Computed values

Within B3PW91, Y2CSe (R3m) is found to have a calculated energy band gap of 1.41 eV.
Within HSEsol, NiAl2 (Fm-3m, cubic) is found to have a calculated energy band gap of 0.00 eV.
Within DFT-LDA, an isolated sheet of Te2As2S (bilayer, parallel stacking, Te over As) is found to have a calculated energy band gap of 0.70 eV.
Within HSE, LaYCd6 (P4/mmm) (3 + 3 superlattice) is found to have a calculated energy band gap of 0.00 eV.